[PBEsol+DMFT] CrIr7 (Fm-3m): theoretical band gap = 0.00 eV
[r²SCAN] Pb2ZrO2Se2 (I4/mmm), +3% [110] uniaxial strain, lateral dimensions fixed: electron effective mass = 0.30 m0
[HSE] Ni5Co2Pt4 (Cm): density of states within about 0.4 eV of the Fermi energy = 0.345 states/eV per atom, near-E_F spin polarization = -39.81 %, largest atomic spin magnetic moment = 2.308 μB
[HISS] YRuPO (P4/nmm), -0.5% biaxial strain in the (001) plane: density of states within about 0.2 eV of the Fermi energy = 0.177 states/eV per atom